Simulation summary

r²SCAN+rVV10 predicts that the 121Sb Mössbauer spectrum of ordered Sr₃BiSb₀.₅P₀.₅ (P2₁/c, monoclinic) has a Sb isomer shift relative to InSb of 1.31 mm/s, a quadrupole coupling eQV_zz at the Sb site of -3.36 mm/s, an EFG tensor eigenvalue V_zz for Sb of 7.66 ×10²¹ V/m² and a Sb quadrupolar asymmetry parameter η_Q of 0.74.
r²SCAN+rVV10 gives the 121Sb Mössbauer spectrum of Sr8SbAs5 (I-4) a Sb isomer shift relative to InSb of 0.82 mm/s, a quadrupole coupling eQV_zz at the Sb site of -1.75 mm/s, an EFG tensor eigenvalue V_zz for Sb of 4.00 ×10²¹ V/m² and a Sb quadrupolar asymmetry parameter η_Q of 0.00.
r2SCAN predicts that the 121Sb Mössbauer spectrum of CrSbPoO₆ (P3̄1c, trigonal) has a Sb isomer shift relative to InSb of 7.65 mm/s, a quadrupole coupling eQV_zz at the Sb site of -1.75 mm/s, an EFG tensor eigenvalue V_zz for Sb of 3.98 ×10²¹ V/m² and a Sb quadrupolar asymmetry parameter η_Q of 0.01.
r²SCAN+rVV10 predicts that the 121Sb Mössbauer spectrum of C₇H₁₁Cl₄N₂Sb (C2/c, monoclinic) has a Sb isomer shift relative to InSb of -9.21 mm/s, a quadrupole coupling eQV_zz at the Sb site of 4.42 mm/s, an EFG tensor eigenvalue V_zz for Sb of -10.1 ×10²¹ V/m² and a Sb quadrupolar asymmetry parameter η_Q of 0.02.
r2SCAN gives the 121Sb Mössbauer spectrum of YSbS (P4/nmm) a Sb isomer shift relative to InSb of -0.91 mm/s, a quadrupole coupling eQV_zz at the Sb site of 15.90 mm/s, an EFG tensor eigenvalue V_zz for Sb of -36.3 ×10²¹ V/m² and a Sb quadrupolar asymmetry parameter η_Q of 0.00.
r²SCAN+rVV10 predicts that the 121Sb Mössbauer spectrum of ordered La₂BiSb₀.₅As₀.₅ (P2/m, monoclinic) has a Sb isomer shift relative to InSb of 1.06 mm/s, a quadrupole coupling eQV_zz at the Sb site of 0.34 mm/s, an EFG tensor eigenvalue V_zz for Sb of -0.77 ×10²¹ V/m² and a Sb quadrupolar asymmetry parameter η_Q of 0.49.
r²SCAN+rVV10 gives the 121Sb Mössbauer spectrum of Bi₉Sb (bismuth antimonide) (Cm, monoclinic) a Sb isomer shift relative to InSb of -2.33 mm/s, a quadrupole coupling eQV_zz at the Sb site of 2.74 mm/s, an EFG tensor eigenvalue V_zz for Sb of -6.24 ×10²¹ V/m² and a Sb quadrupolar asymmetry parameter η_Q of 0.52.
r2SCAN gives the 121Sb Mössbauer spectrum of Zr5NiSb3 (P63/mcm) a Sb isomer shift relative to InSb of 1.88 mm/s, a quadrupole coupling eQV_zz at the Sb site of -2.58 mm/s, an EFG tensor eigenvalue V_zz for Sb of 5.87 ×10²¹ V/m² and a Sb quadrupolar asymmetry parameter η_Q of 0.88.
r²SCAN+rVV10 predicts that the 121Sb Mössbauer spectrum of Ba₂Sb (barium antimonide) (I4/mmm, tetragonal) has a Sb isomer shift relative to InSb of 1.21 mm/s, a quadrupole coupling eQV_zz at the Sb site of 1.20 mm/s, an EFG tensor eigenvalue V_zz for Sb of -2.74 ×10²¹ V/m² and a Sb quadrupolar asymmetry parameter η_Q of 0.00.
r²SCAN+rVV10 gives the 121Sb Mössbauer spectrum of Ni₂SbSe₂ (P6₃/mmc, hexagonal) a Sb isomer shift relative to InSb of -0.04 mm/s, a quadrupole coupling eQV_zz at the Sb site of -7.36 mm/s, an EFG tensor eigenvalue V_zz for Sb of 16.8 ×10²¹ V/m² and a Sb quadrupolar asymmetry parameter η_Q of 0.00.
r²SCAN+rVV10 gives the 121Sb Mössbauer spectrum of K₄RhSbCl₁₂ (P4/mmm, tetragonal) a Sb isomer shift relative to InSb of 4.39 mm/s, a quadrupole coupling eQV_zz at the Sb site of -0.55 mm/s, an EFG tensor eigenvalue V_zz for Sb of 1.25 ×10²¹ V/m² and a Sb quadrupolar asymmetry parameter η_Q of 0.00.
r2SCAN predicts that the 121Sb Mössbauer spectrum of Mg₄PdSb (magnesium palladium antimonide) (C2/c, monoclinic) has a Sb isomer shift relative to InSb of -0.07 mm/s, a quadrupole coupling eQV_zz at the Sb site of -3.65 mm/s, an EFG tensor eigenvalue V_zz for Sb of 8.31 ×10²¹ V/m² and a Sb quadrupolar asymmetry parameter η_Q of 0.74.